Simulation summary

triclinic CaVP2O7 (P-1) by r²SCAN+U -> bulk modulus 80 GPa
hexagonal ScAuAl (P-62m) by DFT-r2SCAN -> bulk modulus 116 GPa
cubic Pb2NdAl3O8 (Pn-3m) by DFT-r2SCAN -> bulk modulus 107 GPa
orthorhombic RbCuZrS3 (Cmcm) by DFT-r2SCAN -> bulk modulus 44 GPa
monoclinic PbGe(PO4)2 (C2/c) by DFT-r2SCAN -> bulk modulus 79 GPa
orthorhombic ordered LaIn1.5Al0.5 (Fmmm) by DFT-r2SCAN -> bulk modulus 56 GPa
triclinic C14H24CuN2O10S4 (P-1) by r²SCAN+rVV10 -> bulk modulus 17 GPa
tetragonal Sr2Ca2In2N (I41/amd) by DFT-r2SCAN -> bulk modulus 42 GPa
tetragonal V3Cr2Ru (P4/mmm) by DFT-r2SCAN -> bulk modulus 172 GPa
orthorhombic Ti2BiSb3 (Fmm2) by DFT-r2SCAN -> bulk modulus 90 GPa
ZnAlON (Pca21) by DFT-r2SCAN -> bulk modulus 138 GPa
triclinic K3GeO3(NH2) (P-1) by DFT-r2SCAN -> bulk modulus 35 GPa
tetragonal Sc3PdGa2 (P4/mmm) by DFT-r2SCAN -> bulk modulus 95 GPa
IrPt3B2 (C2/m) by DFT-r2SCAN -> bulk modulus 257 GPa
orthorhombic Au8Zn (Immm) by DFT-r2SCAN -> bulk modulus 151 GPa
La4Rh3Pd (Pmm2) by DFT-r2SCAN -> bulk modulus 79 GPa
Sc6Se2S (P21/c) by DFT-r2SCAN -> bulk modulus 76 GPa
Y2Pd3CuSi4 (P-4m2) by DFT-r2SCAN -> bulk modulus 138 GPa
rhombohedral PdCu2Sn4 (R-3m) by DFT-r2SCAN -> bulk modulus 87 GPa
La2MgZn4Si3 (P-4m2) by DFT-r2SCAN -> bulk modulus 81 GPa
orthorhombic Hf2FeSi (Cmcm) by DFT-r2SCAN -> bulk modulus 147 GPa
hexagonal Zr2VB6 (P6/mmm) by DFT-r2SCAN -> bulk modulus 243 GPa
Ca3Rh4Ga4 (I-43m) by DFT-r2SCAN -> bulk modulus 101 GPa
triclinic BaTi6O13 (P-1) by DFT-r2SCAN -> bulk modulus 137 GPa